DFT results

Ga2Al [C2/m] by r2SCAN meta-GGA → mean Bader basin volume (Ga) 18.9 Å³, mean Bader basin volume (Al) 13.4 Å³
monoclinic GaBi [C2/m, no. 12] by r2SCAN+rVV10 → mean Bader basin volume (Ga) 19.7 Å³, mean Bader basin volume (Bi) 33.0 Å³
trigonal Y2Ir12P7 [P-3, no. 147] by r2SCAN meta-GGA → mean Bader basin volume (Y) 13.2 Å³, mean Bader basin volume (Ir) 16.7 Å³, mean Bader basin volume (P) 11.9 Å³
hexagonal LaCo3Cu2 [P6/mmm, no. 191] by r2SCAN meta-GGA → mean Bader basin volume (La) 19.8 Å³, mean Bader basin volume (Co) 14.3 Å³, mean Bader basin volume (Cu) 13.3 Å³
monoclinic V4W3Mo4 [C2/m, no. 12] by r2SCAN meta-GGA → mean Bader basin volume (V) 10.9 Å³, mean Bader basin volume (W) 18.1 Å³, mean Bader basin volume (Mo) 16.3 Å³
cubic FeRuIrGa [F-43m, no. 216] by r2SCAN meta-GGA → mean Bader basin volume (Fe) 9.5 Å³, mean Bader basin volume (Ru) 15.5 Å³, mean Bader basin volume (Ir) 18.3 Å³, mean Bader basin volume (Ga) 10.3 Å³
tetragonal WMo2O6 [P4_2/mnm, no. 136] by r2SCAN+U → mean Bader basin volume (W) 8.6 Å³, mean Bader basin volume (Mo) 12.3 Å³, mean Bader basin volume (O) 12.3 Å³
Sc8PtZn2 [C2/m] by r2SCAN meta-GGA → mean Bader basin volume (Sc) 15.1 Å³, mean Bader basin volume (Pt) 41.8 Å³, mean Bader basin volume (Zn) 35.3 Å³
orthorhombic Sc6SbTe2 [Pnma, no. 62] by r2SCAN meta-GGA → mean Bader basin volume (Sc) 16.5 Å³, mean Bader basin volume (Sb) 38.6 Å³, mean Bader basin volume (Te) 37.4 Å³
triclinic Cs4PdGe2O7 [P-1, no. 2] by r2SCAN meta-GGA → mean Bader basin volume (Cs) 36.3 Å³, mean Bader basin volume (Pd) 22.1 Å³, mean Bader basin volume (Ge) 8.3 Å³, mean Bader basin volume (O) 17.5 Å³
tetragonal TaNb2Al2 [P4/mbm, no. 127] by r2SCAN meta-GGA → mean Bader basin volume (Ta) 20.0 Å³, mean Bader basin volume (Nb) 18.0 Å³, mean Bader basin volume (Al) 13.5 Å³
orthorhombic Mg3GaSn2 [Cmmm, no. 65] by r2SCAN meta-GGA → mean Bader basin volume (Mg) 7.5 Å³, mean Bader basin volume (Ga) 29.5 Å³, mean Bader basin volume (Sn) 39.5 Å³
tetragonal Mg2NbPd9 [P4/mmm, no. 123] by r2SCAN meta-GGA → mean Bader basin volume (Mg) 5.5 Å³, mean Bader basin volume (Nb) 12.5 Å³, mean Bader basin volume (Pd) 17.7 Å³
monoclinic CaAc4Se7 [Cm, no. 8] by r2SCAN+rVV10 → mean Bader basin volume (Ca) 14.2 Å³, mean Bader basin volume (Ac) 25.8 Å³, mean Bader basin volume (Se) 37.7 Å³
rhombohedral KScIn2Cl6 [R-3, no. 148] by r2SCAN+rVV10 → mean Bader basin volume (K) 21.3 Å³, mean Bader basin volume (Sc) 9.5 Å³, mean Bader basin volume (In) 33.9 Å³, mean Bader basin volume (Cl) 32.0 Å³
trigonal Rb3PbGe2Cl9 [P-3m1, no. 164] by r2SCAN+rVV10 → mean Bader basin volume (Rb) 31.7 Å³, mean Bader basin volume (Pb) 22.6 Å³, mean Bader basin volume (Ge) 15.2 Å³, mean Bader basin volume (Cl) 33.8 Å³
hexagonal Ba4Sr5 [P6_3/mcm, no. 193] by r2SCAN meta-GGA → mean Bader basin volume (Ba) 54.9 Å³, mean Bader basin volume (Sr) 65.0 Å³
Sc6MnP2 [P-62m] by r2SCAN meta-GGA → mean Bader basin volume (Sc) 13.4 Å³, mean Bader basin volume (Mn) 35.2 Å³, mean Bader basin volume (P) 30.3 Å³
Ag2NCl3 [C2/m] by r2SCAN+rVV10 → mean Bader basin volume (Ag) 17.6 Å³, mean Bader basin volume (N) 15.8 Å³, mean Bader basin volume (Cl) 27.7 Å³
Cu5AgAl6 [P2/m] by r2SCAN meta-GGA → mean Bader basin volume (Cu) 16.6 Å³, mean Bader basin volume (Ag) 21.2 Å³, mean Bader basin volume (Al) 9.8 Å³
monoclinic CuP2O6 [C2/c, no. 15] by r2SCAN+U → mean Bader basin volume (Cu) 8.9 Å³, mean Bader basin volume (P) 2.8 Å³, mean Bader basin volume (O) 14.5 Å³
AgPb2HCl6 [P21/c] by r2SCAN+rVV10 → mean Bader basin volume (Ag) 22.0 Å³, mean Bader basin volume (Pb) 22.5 Å³, mean Bader basin volume (H) 2.4 Å³, mean Bader basin volume (Cl) 26.4 Å³
monoclinic RhIrTe4 [P2/m, no. 10] by r2SCAN+rVV10 → mean Bader basin volume (Rh) 17.9 Å³, mean Bader basin volume (Ir) 20.1 Å³, mean Bader basin volume (Te) 26.8 Å³
monoclinic La4NSeS2 [P2/m, no. 10] by r2SCAN meta-GGA → mean Bader basin volume (La) 22.5 Å³, mean Bader basin volume (N) 19.0 Å³, mean Bader basin volume (Se) 30.2 Å³, mean Bader basin volume (S) 28.8 Å³